monoclinic ordered In$_{0.375}$Ga$_{0.5}$Al$_{0.125}$N (space group Pm, #6); r2SCAN meta-GGA; V/N 12.8 Å³ per atom
tetragonal ordered InSb$_{2}$O$_{4}$Br$_{0.5}$Cl$_{0.5}$ (space group I4/mmm, #139); SevenNet-l3i5 (machine-learned potential); ΔE$_{f}$ -1.32 eV/atom
orthorhombic Ca$_{2}$MnSe$_{3}$ (space group Cmcm, #63), (001)-layered antiferromagnetic order; GGA-PBEsol; maximum spin magnetic moment on a single atom 3.904 Bohr magnetons; ΔE vs. FM start -55.25 meV per Mn atom
tetragonal ordered Ge$_{0.5}$Sn$_{0.5}$NbC (space group I$\bar{4}$m2, #119); PET-MAD-S 1.6 (machine-learned potential) (remark: doubtful: it relaxed to a cell whose proportions differ from the given one's by over 8%); V/N 17.9 Å³ per atom
cubic Er$_{3}$GaO (space group Pm$\bar{3}$m, #221); r2SCAN meta-GGA; magnetic moment 1.59 μ_B/atom
LiLuNiSn (space group F-43m); DFT-LDA; V/N 15.6 Å³ per atom
SiF4 (space group I-43m); HSE06+D3; calculated energy gap 10.25 eV
BeBr2 (space group Ibam); HSE06@PBE; calculated energy gap 6.52 eV
cubic LaGe (space group F$\bar{4}$3m, #216); BEEF-vdW (remark: doubtful: it includes the strain energy of another functional's geometry); energy difference ΔE with respect to the Cmcm phase 787.7 meV per atom
ScCuF6 (space group R-3m); PBEsol+SOC; maximum spin magnetic moment on a single atom 1.053 Bohr magnetons; maximum magnitude of the site-projected orbital moment 0.085 Bohr magnetons
tetragonal Au$_{3}$Mg$_{4}$ (space group I4/mmm, #139); GGA-PBEsol; second-order elastic constant C$_{33}$ 118.2 GPa; second-order elastic constant C$_{44}$ 36.02 GPa; Voigt-Reuss-Hill Poisson ratio ν$_{VRH}$ 0.365
RhCu7 (space group P-6m2), at 2.5 GPa; DFT-LDA; calculated energy gap 0.00 eV
tetragonal FeCu$_{2}$Ga (space group P4/mmm, #123); GGA-PBEsol; wavenumber of the lowest-lying optical phonon at the Brillouin zone centre (negative if imaginary) 160.8 cm-1
monoclinic NiPtTe$_{10}$ (space group C2/m, #12), biaxial ε$_{∥}$ = -1%, (001) plane; r2SCAN meta-GGA; a 10.30 Å; unit-cell edge length b 8.059 Å; unit-cell parameter c 9.807 Å; D$_{calc}$ 7.271 g/cm3; mean NN distance 2.711 Å; minimum first-shell distance around Ni 2.610 Å
tetragonal Ni$_{2}$HgGa (space group P4$_{2}$/mmc, #131); SevenNet-0 (machine-learned potential); V/N 14.3 Å³ per atom
tetragonal ScS$_{4}$ (space group P4/mcc, #124); GGA-PBEsol; incompressibility 53 GPa
Hf9Ni11 (space group I4/m), at 2 GPa; HSE12s; calculated energy gap 0.00 eV
trigonal Cd$_{6}$S$_{2}$SeTe$_{3}$ (space group P3m1, #156), biaxial ε$_{∥}$ = -2.4%, (10$\bar{1}$0) plane; HSE06 hybrid DFT; calculated energy gap 0.84 eV
C5H7I2N5 (space group Pnma); rVV10 (remark: doubtful); m$_{h}$* (harmonic average over directions) 3.246 mₑ
HfO (space group P-62m), -3% uniaxial strain along [11-20]; r2SCAN meta-GGA; energy difference ΔE with respect to the unstrained lattice 11.94 meV per atom; axial stress under uniaxial loading (tensile positive) -10.26 GPa
monoclinic Hf$_{3}$Si$_{5}$Ge (space group C2, #5); HSE12; V/N 16.2 Å³ per atom
tetragonal InAl$_{4}$N$_{2}$As$_{3}$ (space group I$\bar{4}$m2, #119); SevenNet-0 (machine-learned potential) (remark: doubtful: it relaxed to a cell whose proportions differ from the given one's by over 8%); second-order elastic constant C$_{11}$ 114.2 GPa; second-order elastic constant C$_{12}$ 73.00 GPa; second-order elastic constant C$_{13}$ 82.11 GPa; second-order elastic constant C$_{33}$ 100.2 GPa; second-order elastic constant C$_{44}$ -162.3 GPa
YSc2GaN4 (space group P1), P1 order with 54% unlike pairs; HSE06 hybrid DFT; D$_{calc}$ 5.390 g/cm3; mean NN distance 2.199 Å; a 5.510 Å; unit-cell edge length b 6.397 Å; unit-cell parameter c 6.472 Å
MoIr2Co (space group Amm2); GGA-PBEsol; V/N 13.3 Å³ per atom